Calculated properties

Task: estimate the PET-OMat-S (machine-learned potential) result for galena (PbS) [Fm-3m] (+1.5% uniaxial strain along [001], other dimensions held).
Answer: strain energy per atom 2.084 meV atom⁻¹ and σ (uniaxial, tension positive) 1.603 GPa

Task: estimate the PBEsol result for Sr2SnZrO6 [I4/m, no. 87] (remark: without LO-TO splitting).
Answer: highest Γ-point phonon frequency 778 cm^-1

Task: estimate the r²SCAN+rVV10 result for Sr2SnTiO6 [I4/m, no. 87].
Answer: computed min. direct gap 3.579 eV

Q: What does PBEsol give for ordered CrW0.5Mo0.5N2 [Pmm2, no. 25] (-1.5% equibiaxial strain in (001))?
A: The net spin moment is 0.2 Bohr magnetons per atom.

Q: What does PBEsol give for ordered Y3Sc0.5Al0.5N4 [C2/m, no. 12] (+1% equibiaxial strain in (001))?
A: The strain energy per atom is 2.983 meV atom⁻¹ and the mean biaxial stress (tension positive) is 3.687 GPa.

Task: estimate the PET-OMAD-S (machine-learned potential) result for Pb3STe2 [P-3m1].
Answer: mean atomic volume 31 A^3/atom

Task: estimate the PET-MAD-S 1.6 (machine-learned potential) result for Ag3Cu3Sn2 [Pm, no. 6] (+2.4% equibiaxial strain in (001)).
Answer: mean atomic volume 17 A^3/atom

Q: What does PBE give for Mn3CoSi4 [R3] (-2% uniaxial strain along [0001])?
A: The computed energy gap is 0.0 eV.

Task: estimate the vdW-DF result for NbWHf2O8 [Pm, no. 6].
Answer: mean atomic volume 13 A^3/atom

Task: estimate the PET-MAD-S 1.6 (machine-learned potential) result for TiRuIrAl [P4mm, no. 99] (uniaxial strain ∥ [001]: +3%, transverse dimensions constant) (remark: without LO-TO splitting).
Answer: highest Γ-point phonon frequency 394 cm^-1

Q: What does r²SCAN give for Ga2CS [P3m1] (+3% biaxial strain in the (0001) plane)?
A: The mean atomic volume is 17 A^3/atom.

Q: What does r²SCAN give for alpha-SnO [P4/nmm, no. 129] (remark: doubtful: it includes the strain energy of another functional's geometry)?
A: The relative energy E_rel (reference: Cmc21 structure) is -149.9 meV atom⁻¹.

Task: estimate the PET-OMAD-S (machine-learned potential) result for CdHgZnTe3 [Cm].
Answer: lowest q = 0 optical phonon frequency ν_opt (minus sign if imaginary) 26.70 cm^-1

Q: What does WC give for Co4Ni3Cu [Pmmm, no. 47] ([010] axis strained uniaxially by +3%)?
A: The net spin moment is 1.1 Bohr magnetons per atom.

Q: What does LDA give for GeScSb3S7 [P3m1, no. 156] (uniaxial strain ∥ [0001]: -3%, transverse dimensions constant)?
A: The strain energy per atom is 3.719 meV atom⁻¹ and the σ (uniaxial, tension positive) is -2.006 GPa.

Task: estimate the MACE-MPA-0 (machine-learned potential) result for a sheet of TiSnS4.
Answer: average in-plane Young's modulus of the sheet 55.38 N/m

Q: What does PBE give for ZnSiO3 [Ibam] (+1.2% uniaxial strain along [001])?
A: The hole effective mass mh* harmonically averaged over directions is 1.628 m₀, the strain energy per atom is 1.118 meV atom⁻¹ and the σ (uniaxial, tension positive) is 2.085 GPa.

Q: What does HSE06 give for Sr2ZrPbO6 [P4/mmm]?
A: The computed energy gap is 1.6 eV.

Task: estimate the revPBE result for Na2SiO3 [Cmc2_1, no. 36].
Answer: computed energy gap 4.3 eV

Task: estimate the LDA result for a two-dimensional (2D) nanosheet of ordered MoSe0.5S1.5 (+1.6% in-plane biaxial strain).
Answer: computed min. direct gap 1.606 eV

Q: What does PET-MAD-S 1.6 (machine-learned potential) give for V6GaSi [Pm-3, no. 200] (-3% equibiaxial strain in (001))?
A: The mean atomic volume is 13 A^3/atom.

Task: estimate the TPSS result for CuInClBr [Amm2, no. 38].
Answer: computed energy gap 0.3 eV

Q: What does PBE give for WC-type MoP (applied [1-100]–[11-20] shear of +2.25%)?
A: The lowest q = 0 optical phonon frequency ν_opt (minus sign if imaginary) is 393.1 cm^-1.

Task: estimate the WC result for MnMoGe2 [P21].
Answer: mean density of states in a window of roughly ±0.2 eV centred on EF 0.608 states/eV per atom, spin polarization near the Fermi level 1.91 % and largest local spin magnetic moment μ_spin 2.507 Bohr magnetons